crystal & space group & case & method & formation energy with respect to competing phases (LDA) [meV atom⁻¹] \\
\hline
PtSbTe & P213 & compare: mixture & LDA against the same mixture relaxed again & 40 \\